Computed values

formula & case & method & remark & log10(R_Ru(0001)/R_SiOCH) for uptake at 250 °C & log10(R_Ru(0001)/R_SiOCH) for uptake at 350 °C \\
\hline
clean Ru(0001) vs. methylated amorphous SiO₂ as a proxy for SiOCH, with Si-CH₃ and OH densities of 2.8 and 1.4 nm⁻² & initial uptake of bis(ethylcyclopentadienyl)ruthenium after the inhibitor 1-hexyne (100 Pa; a layer with a one-molecule gap in each cell wherever it stays), under 10 Pa of precursor & transition-state theory on r2SCAN+rVV10 (no better than guessing on published processes) & this method missed its lab check on sticking probabilities; first steps on ideal surfaces, not a film's selectivity; one patch of a glass that a learned potential made; the slab may have a lower form; this approach missed its lab check on selectivity; uptake on Ru(0001) is rough; uptake on SiOCH may be too high & -3.6 & -3.9 \\